Compound & Case & Theory & Remark & Log10 of the reverse rate constant in s⁻¹ (250 °C) \\
\hline
bare Ru(0001) surface & reaction HfCp(NMe2)3 → C11H22HfN3* + H* (by C-H scission; HfCp(NMe2)3 = (cyclopentadienyl)tris(dimethylamido)hafnium) at a full inhibitor layer of butanethiol (bound by BuSH → C4H9S* + ½ H2; 5.7 per nm²), less one molecule per cell,, 1.57 nm² cell, gas at 10 Pa & transition-state theory on optB88-vdW//r2SCAN+rVV10 & not checked against measurements; a higher saddle may lie on the way; a product has no bond to the surface, and might desorb; an unconfirmed saddle; with estimated vibrations & 0.7 \\